Calculated properties

## α-cristobalite SiO2(101) with 4.9 single silanols per nm², reaction O-AlMeCl* + NH3 → O-AlMe(NH2)* + HCl (co-reactant's ligand exchange; following O-H* + AlMe2Cl → O-AlMeCl* + CH4; the grafted Al is bonded to one O and one OH of the surface), 1.63 nm² cell
HSE06-D3(BJ)//r2SCAN+rVV10 with a ωB97M-V cluster correction results
remark: not checked against measurements; includes a rearrangement of the surface
energy of adsorption of the unreacted species (exothermic taken as negative): -1.24 eV